Simulation summary

When the tetragonal AlSnS2 (100) surface in I4/mcm (11.7 Å thick film) is calculated with DFT-LDA, the surface formation energy is 0.28 J/m².